First-principles data

We ran DFT (r2SCAN) on an O atom (bonded to 1 Ga and 2 Zn; to 1 In, 1 Ga and 2 Zn without the defect; 2.79 Å from the defect) at interstitial H (charge -1; as H on metal; nearest metals Ga at 1.6 Å, Zn at 2.0 Å, Ga at 2.7 Å, Ga at 2.8 Å and Zn at 3.0 Å) in a-InGaZnO$_4$ model prepared by cooling at 3 K/ps (remark: not checked against measurements; a learned potential made the glass; usually not the lowest form at this charge; without the cell's charged background, about 0.2 eV higher per unit of positive charge; with the core hole its sign may differ) and found that its O 1s binding energy shift without final-state effects, relative to the O average in the defect-free film is 0.41 eV and its initial-state O 1s core-level binding energy shift relative to the same atom in the defect-free structure is -0.22 eV.